Mo (110), bare, MoCl5 adsorbed on a full inhibitor layer of benzotriazole (bound by benzotriazole → C6H5N3*; 2.0 per nm²), in-plane cell area 1.54 nm² / r2SCAN+rVV10 (remark: the inhibitors move aside, over an unknown barrier) / d$_{min}$(Cl_molecule–Mo_surface) 2.52 Å / minimum Mo(molecule)–N(inhibitor) distance 2.18 Å / precursor Mo height relative to the top of the undisturbed layer (highest heavy atom) 1.4 Å / net molecular charge in the adsorbed state (Bader partitioning) -1.24 e